DFT results

Calculations on gamma-MoC in P-6m2 (r2SCAN structure) with HSE06 + Boltzmann transport with a constant mean free path (remark: the same calculation in r2SCAN missed its lab check) yield a Hall carrier concentration nH at 295 K (from the magnitude of the mean RH) of 1.05 ×10²² cm⁻³ and a 295 K Hall mobility per nm of MFP of 2.97 cm²/Vs.
With PBEsol + Boltzmann transport with a constant mean free path, we obtain for Ti₈C₅ in R-3m (structure optimized with r2SCAN) (remark: the same calculation in r2SCAN missed its lab check) a Hall carrier concentration nH at 295 K (from the magnitude of the mean RH) of 2.79 ×10²² cm⁻³ and a 295 K Hall mobility per nm of MFP of 0.628 cm²/Vs.
With r2SCAN + Boltzmann transport with a constant mean free path, we obtain for CaPtIn in Pnma (crystal structure from r2SCAN, cell edges b, a, c in order of increasing length) (remark: this method missed its lab check; so anisotropic that a polycrystal's value can lie far from the mean) a Hall carrier concentration nH at 295 K (from the magnitude of the mean RH) of 6.67 ×10²² cm⁻³ and a 295 K Hall mobility per nm of MFP of 0.558 cm²/Vs.
Calculations on Pd₅CdAs in P4/mmm (structure optimized with r2SCAN) with r2SCAN + Boltzmann transport with a constant mean free path (remark: this method missed its lab check) yield a Hall carrier concentration nH at 295 K (from the magnitude of the mean RH) of 2.41 ×10²² cm⁻³ and a 295 K Hall mobility per nm of MFP of 1.71 cm²/Vs.
Calculations on Y₂CdGe₂ in P4/mbm (structure optimized with r2SCAN) with r2SCAN with spin–orbit coupling + Boltzmann transport with a constant mean free path (remark: the same calculation in r2SCAN missed its lab check) yield a Hall carrier concentration nH at 295 K (from the magnitude of the mean RH) of 1.17 ×10²² cm⁻³ and a 295 K Hall mobility per nm of MFP of 1.73 cm²/Vs.
Calculations on L10 NiZn (structure optimized with r2SCAN) with LAK + Boltzmann transport with a constant mean free path (remark: the same calculation in r2SCAN missed its lab check; so anisotropic that a polycrystal's value can lie far from the mean) yield a Hall carrier concentration nH at 295 K (from the magnitude of the mean RH) of 27.9 ×10²² cm⁻³ and a 295 K Hall mobility per nm of MFP of 0.225 cm²/Vs.
Calculations on HfGeTe in P4/nmm (structure optimized with r2SCAN) with HSE06 + Boltzmann transport with a constant mean free path (remark: the same calculation in r2SCAN missed its lab check; so anisotropic that a polycrystal's value can lie far from the mean) yield a Hall carrier concentration nH at 295 K (from the magnitude of the mean RH) of 0.696 ×10²² cm⁻³ and a 295 K Hall mobility per nm of MFP of 2.94 cm²/Vs.
With r2SCAN with spin–orbit coupling + Boltzmann transport with a constant mean free path, we obtain for IrPdB in Fdd2 (r²SCAN meta-GGA geometry, axes labelled b, a, c from longest to shortest) (remark: the same calculation in r2SCAN missed its lab check) a Hall carrier concentration nH at 295 K (from the magnitude of the mean RH) of 5.36 ×10²² cm⁻³ and a 295 K Hall mobility per nm of MFP of 0.636 cm²/Vs.